At the LDA level, fluorite O2Ti in Fm-3m shows an E − E_anatase of 211.2 meV/atom.